Computed values

tetragonal Co3 Nb1 Ru3 Ta1 (P4mm, no. 99)
functional: r²SCAN
formation energy: -0.08 eV per atom